formula; space group; case; theory; remark; result
Ga2AlP3; Cm; +1% biaxial strain in the (010) plane; PBE0@PBE; -; calculated smallest direct gap 2.940 eV
Cd2Zn3STe4; R3m; +4.5% shear strain between [1-100] and [11-20]; Stillinger-Weber (force field); -; "energy relative to the unstrained cell 3.699 meV/atom; shear stress 0.947 GPa"
CsVAs2O7; C2; (010) in-plane biaxial strain of +4.5%; PBEsol+SOC; -; calculated band gap 0.2 eV
Ta8Co; I4/mmm; (001) in-plane biaxial strain of -2%; SevenNet-l3i5 (machine-learned potential); -; volume 17 Å³ per atom
Ti4TaGe5; P4/mmm; -; PET-OMat-S (machine-learned potential); without LO-TO splitting; highest zone-center phonon frequency 271 cm⁻¹
BaPd4O8; R-3m; fixed BaNi4O8 cell; r²SCAN-L; doubtful: a missing or small moment may come from starting with too little spin, or none; calculated band gap 0.0 eV
Bi2O2Te; I4/mmm; ε_[110] = +0.5%, uniaxial; MN12-SX; -; calculated smallest direct gap 1.711 eV
UBi2O6; P-3m1; (0001) in-plane biaxial strain of +2%; PBEsol+SOC; -; volume 14 Å³ per atom